Relaxed structures from a DFT study of Na on Zn's site at the Zn core of the 30° Shockley partial in ZnTe (F-43m)

They can include metastable forms and reference structures, such as a clean host or a free molecule. Learned potentials proposed many of the starting structures, and made any amorphous part.

The defect in the dipole's cell (NaTe288Zn287, charge -2, net moment 1 μB), relaxed in r2SCAN:
576
Lattice="23.1802 -21.2111 1.0321 21.8721 21.2111 -1.1864 0 0 17.2967" pbc="T T T"
Zn 14.374 11.034 -0.479
Zn 29.395 11.069 -0.522
Te 14.392 13.706 -0.498
Te 29.39 13.694 -0.491
Te 16.932 6.594 -0.395
Zn 19.429 7.476 -0.352
Zn 26.944 7.513 -0.398
Te 19.413 10.129 -0.388
Te 26.913 10.153 -0.427
Zn 21.911 11.018 -0.378
Te 21.921 13.666 -0.361
Zn 16.915 14.552 -0.385
Zn 24.421 14.564 -0.387
Zn 24.534 3.972 -0.254
Te 24.46 6.616 -0.344
Te 24.461 17.207 -0.318
Zn 19.487 18.101 -0.283
Te 22.057 3.081 -0.238
Te 27.19 -0.458 -0.055
Zn 22.227 0.438 -0.073
Zn 29.627 0.501 -0.066
Zn 14.737 0.349 -0.001
Zn 19.894 -3.094 0.106
Te 17.421 -3.98 0.17
Zn 27.415 -3.106 0.15
Te 32.565 -3.907 0.275
Te 15.003 -7.512 0.356
Zn 32.555 -6.581 0.362
Zn 12.472 -3.076 0.353
Zn 10.016 -6.627 0.591
Te 10 -4.021 0.64
Te 40.155 -4.014 0.709
Zn 35.085 -2.962 0.669
Zn 5.091 -3.093 0.808
Te 42.847 -0.457 0.887
Te 5.19 -0.444 0.927
Zn 40.371 0.442 0.881
Te 35.098 -0.351 1.012
Zn 2.745 0.458 1.024
Te 40.574 3.095 1.181
Zn 5.52 3.975 1.276
Zn 35.664 4.127 1.383
Te 35.662 6.745 1.453
Zn 8.109 7.473 1.481
Te 10.693 2.977 1.564
Zn 30.659 7.595 1.637
Te 30.648 10.215 1.632
Te 33.178 3.258 1.698
Zn 13.175 3.906 1.718
Te 13.155 6.58 1.669
Zn 15.652 7.474 1.747
Te 15.643 10.139 1.696
Zn 25.663 11.036 1.744
Zn 28.158 14.578 1.691
Te 20.706 6.609 1.821
Te 28.199 6.64 1.762
Zn 23.198 7.494 1.817
Te 23.169 10.14 1.783
Zn 18.149 11.011 1.766
Te 18.169 13.663 1.777
Te 25.662 13.676 1.765
Zn 20.673 14.553 1.803
Te 18.29 3.077 1.879
Te 25.789 3.088 1.921
Zn 20.775 3.959 1.908
Zn 28.255 3.999 1.871
Te 20.726 17.201 1.869
Zn 23.232 18.105 1.856
Zn 11.173 0.304 1.981
Te 23.481 -0.453 2.108
Te 30.83 -0.451 2.106
Zn 18.5 0.434 2.099
Zn 25.945 0.446 2.095
Te 16.052 -0.466 2.169
Te 26.162 -18.103 2.281
Zn 21.186 -17.215 2.312
Te 21.163 -3.976 2.278
Te 28.705 -3.982 2.334
Zn 16.164 -3.102 2.337
Zn 23.646 -3.097 2.266
Te 21.259 -14.564 2.393
Te 28.758 -14.574 2.403
Zn 23.759 -13.683 2.375
Te 23.774 -11.03 2.397
Zn 26.278 -10.158 2.415
Zn 18.777 -10.136 2.438
Te 18.745 -7.497 2.414
Te 26.259 -7.505 2.379
Zn 21.232 -6.619 2.365
Zn 28.763 -6.637 2.429
Zn 31.207 -3.082 2.371
Zn 33.151 0.695 2.414
Zn 16.294 -13.643 2.493
Te 31.302 -11.063 2.501
Te 16.286 -11.009 2.524
Te 33.822 -7.498 2.543
Zn 13.753 -6.642 2.534
Te 13.713 -4.025 2.483
Zn 33.807 -10.173 2.602
Zn 11.28 -10.14 2.69
Te 11.264 -7.52 2.727
Zn 36.343 -6.639 2.71
Te 36.402 -3.985 2.757
Zn 8.807 -3.1 2.846
Te 6.306 -4.002 2.946
Zn 38.93 -3.101 2.876
Te 39.123 -0.452 3.044
Zn 36.65 0.436 3.018
Te 8.865 -0.475 3.082
Zn 6.444 0.481 3.083
Zn 44.085 0.453 3.06
Te 1.493 -0.451 3.17
Zn 39.334 3.991 3.349
Te 6.782 3.11 3.442
Te 36.853 3.092 3.483
Zn 9.369 3.923 3.638
Zn 34.416 7.604 3.625
Te 9.356 6.593 3.667
Zn 31.938 4.176 3.836
Te 31.911 6.777 3.795
Zn 11.874 7.449 3.811
Te 11.881 10.129 3.753
Zn 29.401 11.061 3.82
Te 14.413 13.667 3.849
Te 29.392 13.689 3.843
Te 14.511 3.055 3.937
Te 16.933 6.605 3.929
Zn 26.947 7.518 3.929
Te 19.411 10.134 3.934
Te 26.913 10.156 3.902
Zn 14.388 11.006 3.857
Zn 21.911 11.021 3.945
Zn 16.922 14.549 3.94
Zn 24.42 14.565 3.936
Te 29.524 3.105 4.015
Zn 16.998 3.949 4.021
Te 24.462 6.618 3.984
Zn 19.431 7.482 3.974
Te 21.919 13.668 3.961
Te 24.459 17.208 4.003
Zn 19.499 18.096 4.043
Te 22.055 3.083 4.089
Zn 24.532 3.973 4.076
Te 12.358 -0.495 4.31
Te 27.176 -0.455 4.286
Te 19.772 -0.45 4.276
Zn 14.79 0.428 4.319
Zn 22.235 0.441 4.261
Zn 29.625 0.443 4.274
Te 24.922 -3.98 4.443
Zn 19.9 -3.092 4.433
Te 22.418 -18.108 4.464
Zn 24.929 -17.215 4.452
Te 25.004 -14.561 4.533
Te 22.493 -7.504 4.53
Zn 24.989 -6.629 4.53
Te 17.43 -3.984 4.5
Zn 27.417 -3.098 4.471
Te 17.519 -14.57 4.631
Zn 20.011 -13.682 4.561
Zn 27.521 -13.691 4.568
Te 20.022 -11.033 4.592
Te 27.542 -11.029 4.583
Zn 22.517 -10.152 4.558
Te 30.062 -7.493 4.603
Zn 17.488 -6.62 4.581
Te 32.592 -3.89 4.568
Zn 12.454 -3.105 4.637
Zn 30.059 -10.166 4.657
Zn 15.035 -10.14 4.699
Te 15.009 -7.514 4.688
Zn 32.568 -6.57 4.675
Te 12.533 -10.986 4.844
Zn 10.02 -6.646 4.915
Zn 35.156 -3.099 4.916
Te 10.002 -4.032 4.98
Te 40.164 -4.009 5.04
Zn 5.09 -3.093 5.125
Zn 33.139 0.739 5.061
Te 35.461 -0.46 5.225
Te 42.831 -0.459 5.208
Te 5.194 -0.445 5.235
Zn 40.361 0.447 5.237
Zn 2.746 0.458 5.34
Zn 10.048 0.303 5.404
Te 40.554 3.095 5.503
Zn 5.535 3.97 5.616
Zn 35.674 4.068 5.652
Te 35.674 6.695 5.743
Te 10.589 2.968 5.806
Zn 8.118 7.454 5.839
Te 33.198 3.226 5.933
Te 13.129 6.525 5.993
Zn 30.673 7.566 5.995
Te 15.64 10.105 6.03
Te 30.653 10.194 5.976
Zn 28.146 14.575 6.018
Zn 13.137 3.822 6.051
Te 20.705 6.61 6.145
Te 28.202 6.638 6.091
Zn 15.629 7.437 6.078
Zn 23.196 7.495 6.14
Te 23.164 10.14 6.107
Zn 18.143 10.999 6.092
Zn 25.658 11.032 6.07
Te 18.168 13.656 6.103
Te 25.654 13.671 6.09
Zn 20.674 14.549 6.129
Te 18.295 3.079 6.21
Te 25.799 3.087 6.248
Zn 20.778 3.961 6.236
Zn 28.268 3.997 6.154
Te 20.729 17.199 6.198
Zn 23.237 18.105 6.181
Te 23.49 -0.451 6.445
Te 31.075 -0.389 6.366
Zn 18.502 0.435 6.417
Zn 25.956 0.445 6.438
Te 16.055 -0.46 6.486
Te 26.171 -18.104 6.606
Zn 21.178 -17.217 6.632
Te 21.165 -3.977 6.605
Te 28.744 -3.954 6.644
Zn 16.151 -3.101 6.65
Zn 23.648 -3.096 6.588
Te 21.251 -14.566 6.715
Te 28.763 -14.579 6.735
Zn 23.754 -13.681 6.695
Te 23.775 -11.028 6.719
Zn 26.28 -10.149 6.736
Te 18.745 -7.504 6.74
Te 26.272 -7.493 6.699
Zn 21.231 -6.622 6.688
Zn 28.779 -6.614 6.742
Zn 31.25 -3.033 6.663
Zn 16.299 -13.663 6.806
Te 31.304 -11.076 6.836
Te 16.286 -11.028 6.845
Zn 18.776 -10.144 6.76
Te 13.698 -4.01 6.802
Zn 33.805 -10.174 6.926
Te 33.818 -7.498 6.865
Zn 13.749 -6.628 6.852
Zn 11.276 -10.137 7.027
Zn 36.342 -6.665 7.04
Te 11.262 -7.517 7.062
Te 36.401 -4.009 7.089
Zn 8.765 -3.063 7.15
Zn 38.924 -3.115 7.206
Te 6.287 -4.012 7.27
Te 39.126 -0.458 7.4
Zn 6.483 0.392 7.403
Zn 36.692 0.534 7.352
Zn 44.078 0.45 7.384
Te 8.876 -0.509 7.54
Te 1.492 -0.45 7.489
Zn 39.347 4.004 7.685
Te 6.766 3.056 7.778
Te 36.851 3.139 7.811
Zn 34.429 7.546 7.931
Zn 9.355 3.79 7.982
Te 9.364 6.51 8.008
Te 31.948 6.643 8.118
Zn 11.862 7.432 8.128
Te 11.875 10.113 8.071
Zn 29.394 11.067 8.141
Zn 31.975 3.995 8.16
Te 26.91 10.153 8.226
Zn 14.384 10.99 8.183
Te 14.411 13.652 8.179
Te 29.389 13.691 8.165
Te 14.494 3.016 8.265
Te 29.519 3.105 8.332
Zn 16.969 3.935 8.339
Te 16.928 6.595 8.257
Te 24.458 6.618 8.308
Zn 19.425 7.477 8.296
Zn 26.942 7.512 8.252
Te 19.409 10.129 8.26
Zn 21.908 11.019 8.27
Te 21.919 13.666 8.287
Zn 16.92 14.54 8.266
Zn 24.419 14.565 8.261
Te 24.46 17.208 8.33
Te 22.058 3.083 8.413
Zn 24.536 3.975 8.395
Zn 19.497 18.092 8.371
Te 12.339 -0.547 8.506
Zn 29.764 0.479 8.505
Te 19.761 -0.451 8.601
Te 27.285 -0.448 8.584
Zn 14.734 0.349 8.649
Zn 22.225 0.439 8.585
Te 22.409 -18.11 8.784
Zn 24.923 -17.218 8.77
Zn 24.995 -6.625 8.849
Te 17.42 -3.984 8.82
Te 24.935 -3.974 8.76
Zn 19.892 -3.095 8.755
Zn 27.432 -3.098 8.774
Te 24.996 -14.563 8.853
Zn 20.017 -13.679 8.888
Zn 27.511 -13.689 8.888
Te 20.023 -11.032 8.916
Te 27.537 -11.027 8.904
Zn 22.52 -10.15 8.882
Te 22.498 -7.501 8.852
Te 30.058 -7.487 8.922
Zn 17.48 -6.623 8.903
Te 32.584 -3.89 8.893
Te 17.522 -14.564 8.957
Zn 15.029 -10.155 9.017
Zn 30.052 -10.157 8.974
Te 15.001 -7.524 9.005
Zn 32.566 -6.572 9
Zn 12.47 -3.077 9.003
Te 12.535 -11.035 9.159
Zn 10.012 -6.626 9.245
Zn 35.148 -3.112 9.241
Te 9.998 -4.02 9.291
Te 40.159 -4.016 9.368
Te 35.429 -0.454 9.435
Zn 5.09 -3.091 9.456
Te 42.833 -0.462 9.538
Te 5.188 -0.443 9.572
Zn 40.363 0.442 9.597
Zn 2.743 0.458 9.665
Te 40.555 3.09 9.835
Zn 5.518 3.972 9.922
Zn 35.678 4.047 10.043
Te 35.674 6.673 10.077
Zn 8.107 7.466 10.127
Te 10.692 2.977 10.213
Te 33.219 3.129 10.35
Te 13.153 6.579 10.318
Zn 30.682 7.547 10.27
Te 30.656 10.177 10.277
Zn 28.153 14.581 10.34
Zn 13.173 3.906 10.367
Te 28.207 6.63 10.407
Zn 15.651 7.469 10.405
Te 15.643 10.132 10.367
Te 23.165 10.142 10.432
Zn 18.149 11.006 10.417
Zn 25.658 11.037 10.392
Te 18.17 13.659 10.43
Te 25.659 13.677 10.414
Te 18.287 3.077 10.528
Zn 28.271 3.99 10.494
Te 20.702 6.61 10.469
Zn 23.192 7.496 10.465
Zn 20.674 14.55 10.454
Te 20.729 17.198 10.523
Zn 23.234 18.106 10.505
Zn 11.171 0.304 10.63
Te 25.804 3.082 10.564
Zn 20.771 3.961 10.554
Te 23.513 -0.451 10.749
Te 30.976 -0.462 10.742
Zn 18.494 0.434 10.748
Zn 25.989 0.439 10.715
Zn 33.378 0.518 10.721
Te 16.048 -0.469 10.818
Te 26.158 -18.104 10.928
Te 21.169 -3.977 10.923
Zn 23.654 -3.097 10.906
Zn 21.182 -17.219 10.96
Te 21.248 -14.569 11.042
Te 28.755 -14.578 11.05
Zn 23.752 -13.687 11.021
Te 23.769 -11.034 11.044
Te 26.257 -7.506 11.023
Zn 21.232 -6.623 11.009
Te 28.709 -3.984 10.967
Zn 16.162 -3.105 10.985
Zn 31.216 -3.119 11.005
Zn 16.299 -13.671 11.139
Te 31.298 -11.071 11.147
Zn 26.274 -10.161 11.061
Zn 18.773 -10.147 11.084
Te 18.744 -7.506 11.06
Zn 28.763 -6.644 11.067
Te 13.711 -4.031 11.131
Te 16.283 -11.034 11.168
Zn 33.804 -10.187 11.245
Te 33.811 -7.513 11.188
Zn 13.75 -6.65 11.18
Zn 11.28 -10.155 11.334
Te 11.263 -7.533 11.374
Zn 36.337 -6.677 11.365
Te 36.389 -4.02 11.408
Zn 8.805 -3.098 11.496
Zn 38.923 -3.13 11.542
Te 6.304 -3.999 11.595
Zn 36.727 0.498 11.612
Te 8.863 -0.474 11.73
Zn 6.442 0.482 11.729
Zn 44.092 0.455 11.708
Te 1.497 -0.451 11.813
Te 39.134 -0.477 11.765
Zn 39.365 3.994 12.03
Te 6.781 3.111 12.089
Te 36.874 3.1 12.177
Zn 9.369 3.924 12.286
Te 9.355 6.594 12.316
Zn 34.43 7.567 12.253
Te 31.932 6.706 12.432
Te 11.878 10.132 12.402
Zn 31.953 4.09 12.47
Zn 11.874 7.451 12.461
Te 26.913 10.152 12.545
Zn 14.379 11.024 12.52
Zn 29.401 11.055 12.451
Te 14.398 13.692 12.525
Te 29.391 13.684 12.484
Te 14.51 3.055 12.586
Te 16.933 6.602 12.584
Te 24.462 6.616 12.626
Zn 19.43 7.481 12.624
Zn 26.945 7.514 12.568
Te 19.412 10.132 12.585
Zn 21.91 11.021 12.595
Te 21.92 13.668 12.612
Zn 16.921 14.541 12.592
Zn 24.419 14.567 12.585
Te 22.056 3.081 12.73
Te 29.526 3.099 12.664
Zn 16.997 3.947 12.671
Zn 24.532 3.971 12.711
Te 24.459 17.209 12.652
Zn 19.495 18.096 12.696
Te 19.776 -0.452 12.916
Te 27.225 -0.459 12.913
Zn 22.24 0.439 12.891
Zn 29.678 0.457 12.865
Te 12.356 -0.497 12.958
Zn 14.787 0.427 12.968
Te 22.409 -18.107 13.113
Zn 24.922 -17.219 13.099
Te 17.431 -3.989 13.146
Te 24.926 -3.979 13.087
Zn 19.901 -3.095 13.077
Zn 27.424 -3.108 13.108
Te 34.717 -0.493 13.14
Te 24.997 -14.567 13.179
Zn 20.014 -13.68 13.217
Zn 27.514 -13.704 13.215
Te 20.02 -11.032 13.241
Te 27.527 -11.045 13.23
Zn 22.517 -10.152 13.207
Te 22.493 -7.503 13.177
Zn 17.487 -6.625 13.225
Zn 24.989 -6.63 13.176
Te 32.485 -3.996 13.228
Te 17.521 -14.569 13.289
Zn 15.033 -10.151 13.341
Zn 30.043 -10.198 13.305
Te 15.008 -7.524 13.332
Te 30.023 -7.532 13.251
Zn 32.527 -6.658 13.333
Zn 12.453 -3.107 13.283
Te 12.536 -11.018 13.479
Zn 34.999 -3.164 13.487
Zn 10.019 -6.649 13.558
Te 10.001 -4.034 13.627
Te 40.162 -4.023 13.697
Zn 5.089 -3.09 13.774
Te 42.862 -0.462 13.853
Te 5.196 -0.443 13.882
Zn 40.402 0.441 13.98
Zn 2.749 0.46 13.986
Zn 10.047 0.304 14.053
Te 40.56 3.103 14.185
Zn 5.535 3.97 14.264
Zn 35.767 4.097 14.437
Te 35.677 6.717 14.396
Te 10.589 2.969 14.454
Zn 8.12 7.455 14.488
Zn 33.034 0.791 14.584
Te 13.128 6.528 14.643
Zn 30.673 7.564 14.612
Te 30.654 10.192 14.603
Te 33.213 3.324 14.674
Zn 13.137 3.825 14.7
Te 28.201 6.638 14.729
Zn 15.627 7.444 14.729
Te 15.639 10.115 14.683
Zn 18.145 11 14.743
Zn 25.659 11.031 14.715
Te 25.655 13.67 14.736
Zn 28.146 14.574 14.66
Zn 28.253 4 14.81
Te 20.707 6.608 14.792
Zn 23.198 7.493 14.786
Te 23.166 10.138 14.754
Te 18.169 13.654 14.755
Zn 20.673 14.551 14.779
Te 20.73 17.199 14.847
Zn 23.237 18.105 14.831
Te 18.297 3.076 14.856
Te 25.791 3.085 14.885
Zn 20.78 3.959 14.88
Te 16.056 -0.461 15.131
Te 23.489 -0.453 15.075
Te 30.889 -0.47 15.108
Zn 18.505 0.432 15.059
Zn 25.954 0.443 15.054
Zn 23.65 -3.098 15.234
Te 26.171 -18.103 15.252
Zn 21.176 -17.213 15.29
Zn 23.755 -13.683 15.345
Te 26.256 -7.503 15.35
Zn 21.233 -6.62 15.336
Te 21.166 -3.976 15.251
Te 28.705 -3.977 15.305
Zn 16.152 -3.102 15.295
Te 21.255 -14.562 15.368
Te 28.764 -14.58 15.383
Te 23.771 -11.03 15.369
Zn 26.275 -10.158 15.386
Zn 18.779 -10.138 15.41
Te 18.745 -7.499 15.387
Zn 28.762 -6.639 15.399
Te 13.698 -4.011 15.447
Zn 31.226 -3.14 15.372
Zn 16.306 -13.648 15.469
Te 31.307 -11.074 15.486
Te 16.287 -11.015 15.493
Te 33.818 -7.489 15.522
Zn 13.749 -6.629 15.495
Zn 33.81 -10.168 15.579
Na 36.299 0.41 15.631
Zn 11.28 -10.143 15.66
Te 11.264 -7.522 15.702
Zn 36.311 -6.527 15.678
Te 36.33 -3.834 15.721
Zn 8.766 -3.063 15.797
Zn 38.95 -3.046 15.848
Te 6.287 -4.012 15.916
Te 39.104 -0.442 16.044
Zn 44.096 0.448 16.038
Te 1.507 -0.451 16.139
Zn 6.483 0.393 16.053
Te 8.876 -0.509 16.188
Te 6.767 3.058 16.427
Zn 39.334 4.06 16.365
Te 36.894 3.187 16.565
Zn 9.356 3.793 16.631
Zn 34.429 7.575 16.592
Te 9.366 6.514 16.658
Te 11.877 10.123 16.723
Te 31.925 6.723 16.769
Zn 11.864 7.44 16.778
Te 14.496 3.016 16.912
Zn 31.912 4.101 16.875
Te 29.487 3.122 16.988
Zn 16.972 3.933 16.986
Te 12.342 -0.547 17.153
Te 19.762 -0.45 17.245
Te 22.418 -18.11 17.434
Zn 24.927 -17.218 17.418
Te 24.92 -3.978 17.415
Te 25 -14.563 17.503
Zn 20.032 -13.655 17.541
Zn 27.514 -13.69 17.536
Zn 22.526 -10.143 17.533
Te 22.496 -7.497 17.503
Zn 24.991 -6.628 17.504
Te 17.542 -14.516 17.616
Te 20.031 -11.013 17.567
Te 27.536 -11.03 17.553
Zn 30.05 -10.161 17.624
Te 30.048 -7.493 17.577
Zn 17.483 -6.617 17.551
Zn 15.032 -10.141 17.668
Te 12.535 -11.009 17.805
